DFT results

| crystal | symmetry | method | result |
|---|---|---|---|
| La2Zn2SbAsO2 | P4mm | the study of doping limits (r2SCAN, against HSE06's band edges) | n-type doping limit below the conduction band minimum 0.14 eV; VBM-referenced Fermi energy at the hole-doping limit -0.78 eV |
| SbSe2 | C2/m | the study of doping limits (r2SCAN+rVV10, against HSE06's band edges) | n-type doping limit below the conduction band minimum 0.51 eV; VBM-referenced Fermi energy at the hole-doping limit -0.38 eV |
| FeAsSe | P21/c | the study of doping limits (r2SCAN, against HSE06's band edges) | n-type doping limit below the conduction band minimum 0.37 eV; VBM-referenced Fermi energy at the hole-doping limit 0.73 eV |
| Ca15OsO16 | Cmcm | the study of doping limits (r2SCAN, against HSE06's band edges) | n-type doping limit below the conduction band minimum 3.68 eV |
| NaLiAl3SbTe4 | Imm2 | the study of doping limits (r2SCAN+rVV10, against HSE06's band edges) | n-type doping limit below the conduction band minimum 0.38 eV; VBM-referenced Fermi energy at the hole-doping limit 0.37 eV; min(n-type doping limit below CBM, p-type doping limit above VBM) 0.37 eV |
| TaOI2 | C2/m | the study of doping limits (r2SCAN+rVV10, against HSE06's band edges) | n-type doping limit below the conduction band minimum -0.89 eV |
| hexagonal diamond Si | P63/mmc | the study of doping limits (r2SCAN, against HSE06's band edges) | n-type doping limit below the conduction band minimum -1.16 eV; VBM-referenced Fermi energy at the hole-doping limit -1.53 eV; min(n-type doping limit below CBM, p-type doping limit above VBM) -1.53 eV |
| Cu2ZnSnTeSe3 | Cm | the study of doping limits (r2SCAN+rVV10, against HSE06's band edges) | n-type doping limit below the conduction band minimum 0.26 eV; VBM-referenced Fermi energy at the hole-doping limit -0.14 eV; min(n-type doping limit below CBM, p-type doping limit above VBM) -0.14 eV |
| Sb4SiTe7 | P-3m1 | the study of doping limits (r2SCAN+rVV10, against HSE06's band edges) | n-type doping limit below the conduction band minimum 0.93 eV; VBM-referenced Fermi energy at the hole-doping limit 0.58 eV |
| FeGeSi30 | P1 | the study of doping limits (r2SCAN, against HSE06's band edges) | n-type doping limit below the conduction band minimum -0.03 eV; VBM-referenced Fermi energy at the hole-doping limit 0.05 eV |
| gamma-GaSe | - | the study of doping limits (r2SCAN+rVV10, against HSE06's band edges) | n-type doping limit below the conduction band minimum -0.07 eV; VBM-referenced Fermi energy at the hole-doping limit -0.84 eV |
| NaSbTe3O12·H2O | P1 | the study of doping limits (r2SCAN, against HSE06's band edges) | n-type doping limit below the conduction band minimum -0.94 eV |
| Li6CdGe3Te2Se4S4 | Pc | the study of doping limits (r2SCAN, against HSE06's band edges) | n-type doping limit below the conduction band minimum 1.01 eV; VBM-referenced Fermi energy at the hole-doping limit 0.98 eV; min(n-type doping limit below CBM, p-type doping limit above VBM) 0.98 eV |
| Li4Ta3NbO12 | R3 | the study of doping limits (r2SCAN, against HSE06's band edges) | n-type doping limit below the conduction band minimum 0.63 eV; VBM-referenced Fermi energy at the hole-doping limit 2.15 eV |
| Mo3OS5 | Cm | the study of doping limits (r2SCAN+rVV10, against HSE06's band edges) | n-type doping limit below the conduction band minimum -0.91 eV |
| Mg15OsBr6Cl26 | C2/m | the study of doping limits (r2SCAN+rVV10, against HSE06's band edges) | n-type doping limit below the conduction band minimum 3.61 eV |
| Ba3Sr6Mg6Cu6As4P8 | C2/m | the study of doping limits (r2SCAN, against HSE06's band edges) | n-type doping limit below the conduction band minimum 0.16 eV; VBM-referenced Fermi energy at the hole-doping limit -0.86 eV |
| SrCaTi2O6 | Pmn21 | the study of doping limits (r2SCAN, against HSE06's band edges) | n-type doping limit below the conduction band minimum -1.02 eV |
| NbS3-I | P-1 | the study of doping limits (r2SCAN+rVV10, against HSE06's band edges) | n-type doping limit below the conduction band minimum -0.35 eV; VBM-referenced Fermi energy at the hole-doping limit 0.04 eV; min(n-type doping limit below CBM, p-type doping limit above VBM) -0.35 eV |
| Cu2ZnSiTe3S | Cm | the study of doping limits (r2SCAN, against HSE06's band edges) | n-type doping limit below the conduction band minimum 0.78 eV; VBM-referenced Fermi energy at the hole-doping limit -0.16 eV |
| Rb4TiSiAs4 | I222 | the study of doping limits (r2SCAN+rVV10, against HSE06's band edges) | n-type doping limit below the conduction band minimum -0.31 eV |
| KNbO2 | P-62m | the study of doping limits (r2SCAN, against HSE06's band edges) | n-type doping limit below the conduction band minimum 1.97 eV |
| Li2CdSiTe4 | Pmn21 | the study of doping limits (r2SCAN, against HSE06's band edges) | n-type doping limit below the conduction band minimum 0.95 eV; VBM-referenced Fermi energy at the hole-doping limit 0.57 eV; min(n-type doping limit below CBM, p-type doping limit above VBM) 0.57 eV |
| moissanite-6H (SiC) | - | the study of doping limits (r2SCAN, against HSE06's band edges) | n-type doping limit below the conduction band minimum -1.55 eV; VBM-referenced Fermi energy at the hole-doping limit -0.63 eV |
| Cu2SiO3 | P212121 | the study of doping limits (r2SCAN, against HSE06's band edges) | n-type doping limit below the conduction band minimum 1.43 eV; VBM-referenced Fermi energy at the hole-doping limit -0.17 eV |
| Cu2SnSeS2 | Cmc21 | the study of doping limits (r2SCAN, against HSE06's band edges) | n-type doping limit below the conduction band minimum -0.18 eV; VBM-referenced Fermi energy at the hole-doping limit -0.45 eV |
| Ga4AlN5 | P-4m2 | the study of doping limits (r2SCAN+rVV10, against HSE06's band edges) | n-type doping limit below the conduction band minimum -1.22 eV |
| ordered In0.5Ga0.5N | P-4m2 | the study of doping limits (r2SCAN, against HSE06's band edges) | n-type doping limit below the conduction band minimum -2.36 eV |
| MgGa2SnN4 | I-42m | the study of doping limits (r2SCAN, against HSE06's band edges) | n-type doping limit below the conduction band minimum 0.24 eV; VBM-referenced Fermi energy at the hole-doping limit 1.48 eV |
| LiAlP2Se6 | P-31c | the study of doping limits (r2SCAN+rVV10, against HSE06's band edges) | n-type doping limit below the conduction band minimum 0.96 eV |
| ordered MgTe0.75S0.25 | Pmm2 | the study of doping limits (r2SCAN+rVV10, against HSE06's band edges) | n-type doping limit below the conduction band minimum -0.47 eV; VBM-referenced Fermi energy at the hole-doping limit 0.14 eV; max(n-type doping limit below CBM, p-type doping limit above VBM) 0.14 eV |
| α-Si3N4 | - | the study of doping limits (r2SCAN, against HSE06's band edges) | n-type doping limit below the conduction band minimum 0.68 eV; VBM-referenced Fermi energy at the hole-doping limit -0.29 eV |